Ba₂CrNbO₆ in No. 225 by DFT-PBEsol (remark: not the ground state; without LO-TO splitting) => highest Γ-point phonon frequency 748 cm-1
ZnCdSe4 in P21/c, +6.75% shear strain between [001] and [010] by DFT (r2SCAN) => calculated bandgap 0.9 eV
Al₈N₂P₄SbAs in No. 42, +4.5% uniaxial strain parallel to [001] by hybrid DFT (HSE06) (remark: doubtful) => calculated bandgap 0.3 eV
BaLaAgS3 in Cmcm by DFT-PBEsol => incompressibility 50 GPa
Sr2Cu2Al in R-3m, -2.4% biaxial strain in the (0001) plane by r²SCAN+SOC => mean density of states in a window of roughly ±0.2 eV centred on EF 0.633 states/eV per atom, mean in-plane stress σ∥ (positive = tensile) -2.916 GPa
Al₂B₂NAs₃ in No. 38, constrained to the Ga₂B₂NAs₃ lattice by hybrid DFT (HSE06) => calculated bandgap 0.0 eV
Rb₂HCl in No. 123 by DFT-PBEsol => incompressibility 15 GPa
Pb₄MnSe₂Te₃ in No. 107 by TPSSh (remark: not the ground state) => largest single-site spin moment (m_max) 4.512 Bohr magnetons